DFT results

HSE06 (CP2K, on a learned potential's structure, auxiliary basis: admm-tz2p) run on Si migration along the Si¹⁺–O–Si⁴⁺ path at the Si(110)/SiO2 interface under -0.1% strain (model A, across 8, ∠Si–O–Si = 135°) finished: migration energy = 1.95 eV
HSE06 (VASP, unrelaxed, k points: 2) run on aluminum impurity occupying silicon site 1 in plane 3, surrounded by 4 Si, at an amorphous Ti0.50Si0.50 contact on silicon (sample 11) finished: ΔE_seg (bulk reference) = -0.85 eV, change in electron Schottky barrier height = 0.374 eV
the mean of r2SCAN and BEEF-vdW run on O/Rh/Rh/Ru(0001) finished: E_ads(O) at 1/4 ML = -2.11 eV, incremental adsorption energy of O from 1/4 to 1/2 ML coverage = -1.36 eV, adsorption energy of oxygen on increasing the coverage from 1/2 to 1 ML = -0.67 eV, work function at 1/4 ML relative to the clean surface = 0.43 eV, surface-normal vibrational wavenumber of O at 1/4 ML = 483 cm-1, swap energy of the two topmost layers of the oxygen-covered surface = 0.00 eV/atom
r2SCAN (our DFT code, on a learned potential's structure, mesh ang: 32) run on Σ = 17 (410) CSL boundary in copper whose large-volume site is occupied by a substitutional oxygen impurity finished: ΔE_seg per defect = -0.98 eV
PET-MAD (a learned potential, grain ang: 15, relaxed ang: 10) run on Σ3 twist (110) copper grain boundary with C and S substituting for Cu at the expanded and compressed sites, respectively finished: ΔE_seg per defect = -0.45 eV, excess volume ΔV/A = 0.970 Å
r2SCAN (VASP, on a learned potential's structure, cutoff ev: 450, mesh ang: 32, semicore: True) run on a Σ27(115) grain boundary in Rh with P in hole 1 finished: ΔE_seg per defect = -1.75 eV, grain boundary energy (GBE) = -0.0700 J/m2
r²SCAN run on Σ19(116) grain boundary in Mo (structure 2) with C at interstitial site 1 finished: ΔE_seg per defect = -1.50 eV, grain boundary energy (GBE) = 1.43 J/m2, excess volume ΔV/A = 0.303 Å, GB resistance-area product (RA) = 0.918 fΩ m²
r²SCAN run on sulfur impurity occupying silicon site 8 in plane 5, surrounded by 4 Si, at an amorphous Ti0.50Si0.50 contact on silicon (wide sample 1) finished: change in volume relative to the undoped structure = -0.411 Å^3, remaining energy difference once the dopant is removed = 0.00060 eV, magnitude of the irreversible volume change left after dopant removal = 0.21 Å^3
r²SCAN run on Se dopant occupying Si site 2 in layer 3 of an amorphous Ti0.50(Si,Ge)0.50 contact to Si0.5Ge0.5 (1 Ge and 3 Si nearest neighbors, sample 13) finished: change in volume relative to the undoped structure = 8.68 Å^3, remaining energy difference once the dopant is removed = 0.00095 eV, magnitude of the irreversible volume change left after dopant removal = 0.096 Å^3
r²SCAN run on P-for-Ge substitution at plane 3, site 2 (3 Ge + 1 Si coordination) in a-Ni0.50(Si,Ge)0.50-on-Si0.5Ge0.5 contact sample 3 finished: change in volume relative to the undoped structure = -2.57 Å^3, remaining energy difference once the dopant is removed = 0.00074 eV, magnitude of the irreversible volume change left after dopant removal = 0.26 Å^3
r2SCAN (our DFT code, on a learned potential's structure, mesh ang: 45) run on Σ11 CSL boundary in Mo with a (332) boundary plane finished: grain boundary energy (GBE) = 1.948 J/m2
the mean of r2SCAN and BEEF-vdW run on oxygen on a monolayer of Pd on Rh(111) at +3% strain finished: E_ads(O) at 1/4 ML = -1.08 eV, swap energy of the two topmost layers of the oxygen-covered surface = -0.10 eV/atom